Computed values

Crystal	Space group	System	Theory	Workfunction [eV]
VP4	C2/m	(001) surface, 14.6 Å film	LDA	5.39
β-Cu$_4$Ti	-	(001) facet, 19.2 Å thin film	BEEF-vdW	4.92
Zr2VSe6	-	neutral V-on-Zr antisite in a sheet, 36-atom cell	PBEsol	5.49
orthorhombic AlAu$_4$Pd	Amm2, no. 38	(010) facet, 4.0 Å thin film	LDA	5.10